Computed values

| crystal | space group | system | lab value | method | remark | result |
|---|---|---|---|---|---|---|
| monoclinic Mg4S2SeTe | P2/m | - | - | PET-OMat-S (machine-learned potential) | - | volume per atom 20.8 Å³/atom |
| ZrOS | P213 | - | - | r2SCAN meta-GGA | - | incompressibility 143 GPa |
| gadolinium yttrium bromide GdYBr6 | - | free-standing 2D crystal, under an in-plane biaxial strain of -0.5% | - | DFT (PBE) | - | EA 5.19 eV |
| Hf2ZrNbO8 | Amm2 | +1% biaxial strain in the (010) plane | - | DFT (PBEsol) | - | d_max from Nb to its first coordination shell 2.375 Å; ε_⊥ (normal to the (010) plane) -0.804 % |
| tetragonal NbOCl3 | P42/mnm | -1.2% (001) biaxial strain | - | PET-OMAD-S+D3(BJ) (machine-learned potential) | - | elastic strain energy 0.580 meV/atom; average in-plane stress (σ_xx + σ_yy)/2 (tensile > 0) -0.400 GPa |
| cubic Ni-W compound NiW2 | Fm-3m | - | - | DFT (PBE) | doubtful | average Fermi velocity 3.609 10⁵ m/s |
| monoclinic titanium iridium cobalt silicide TiIrCo2Si4 | Pm | under an applied pressure of 12 GPa | - | SCAN | - | calculated energy band gap 0.00 eV |
| RuAl2 | I4/mmm | - | - | r2SCAN+rVV10 | - | volume per atom 13.6 Å³/atom |
| orthorhombic PbGe2SiO8 | Cmmm | lattice fixed to that of SnGe2SiO8 | - | r2SCAN meta-GGA | - | calculated smallest valence-to-conduction band gap at the same k-point 1.796 eV |
| monoclinic Pd2TeSeS2 | P21 | under an applied pressure of 4 GPa | - | rVV10 | - | D(E) averaged from about 0.4 eV below to about 0.4 eV above E_F 0.555 states/eV per atom |
| rhombohedral AlInPAs | R3m | - | - | PET-OMat-S (machine-learned potential) | - | volume per atom 24.9 Å³/atom |
| orthorhombic hafnium titanium niobium nitride Hf3Ti2NbN6 | Amm2 | under uniaxial strain of +3% in the [100] direction | - | DFT (PBEsol) | - | volume per atom 10.9 Å³/atom |
| Zn3SSeTe | P3m1 | - | - | DFT (PBE) | - | volume per atom 24.2 Å³/atom |
| rhombohedral BiSbSe3 | R3m | - | - | PBE+D3(BJ) | - | isotropic shear modulus μ (Hill approximation) 25.50 GPa; E_Hill 63.24 GPa; C11 89.98 GPa; C12 24.60 GPa; C13 25.70 GPa; C33 48.37 GPa |
| hexagonal hafnium boride HfB2 | P6/mmm | lattice fixed to that of AlB2 | unstrained HfB2 (P6/mmm): bulk modulus 210 GPa (298 K, derived from measured Young's and shear moduli; common value for TiB2, ZrB2 and HfB2) | PET-OMAD-S (machine-learned potential) | - | incompressibility 414 GPa |
| cubic GaN | - | - | density 6.095 g/cm³ (zincblende), a = 4.54 Å (zincblende, transmission electron microscopy) | DFT (PBE) | - | crystal density 5.912 g/cc; average nearest-neighbor distance 1.969 Å; a-axis lattice constant 4.548 Å; ⟨d⟩ from the Ga site to its 4 NNs 1.969 Å |